First-principles data

| formula | space group | system | method | remark | substitution energy [eV] |
|---|---|---|---|---|---|
| Ti2ZnN | P63/mmc | Hf substituting for Ti, 1 in 16 | DFT-LDA | doubtful: it includes the strain energy of another functional's geometry | 0.29 |
| Y2I3 | C2/m, no. 12 | Ti atom occupying an Y lattice site (Ti_Y) (9-fold site), sublattice concentration 1/12 | rVV10 | - | 1.59 |